At the rev-vdW-DF2 level, the first-order saddle point for F diffusion into the stepped Rh(211) surface (the most weakly bound atom of an adsorbed layer of 5.6 F atoms/nm² (4 per cell), with the others left on the surface, between its most stable site on the surface and that up to 2.15 Å deep) (remark: the saddle leads to a state with a displaced host atom) shows a maximal host-lattice displacement u_max produced jointly by all F atoms in the cell of 0.70 angstrom and a substrate deformation energy per supercell caused by all its F atoms of 2.54 eV.

According to rev-vdW-DF2, the transition state for C diffusion into Al-terminated Al3Ti(110) (1.4 C atoms/nm², between its most stable site up to 2.15 Å deep and that 2.15 to 5 Å deep) (remark: a whole plane shifted sideways, so it may depend on the slab's size) has a maximum atomic displacement d_max in the host of 0.53 angstrom and an elastic strain energy stored in the host lattice of 1.29 eV.

According to rev-vdW-DF2, B at a subsurface interstitial site of the Si/Ti-terminated TiSi(210) surface (axes b < c < a, 1.0 B atoms/nm², most stable site up to 2.15 Å deep) (remark: run without spin, though it may be magnetic; a host atom moved far off its site) has a maximum atomic displacement d_max in the host of 1.44 angstrom and an elastic strain energy stored in the host lattice of 1.77 eV.